SnSiO4 (#65) / AM05 / directionally averaged hole effective mass (harmonic mean): 1.413 m_0